Calculated properties

Al4CoLa in Pmma, temperature: 300, doping: 20; a constant relaxation time in r2SCAN with spin-orbit coupling; CRTA Seebeck coefficient α at an n-type carrier density of 10²⁰ cm⁻³ and 300 K: -9 μV/K; constant-relaxation-time thermoelectric power for 10²⁰ holes/cm³ at 300 K: -1 μV/K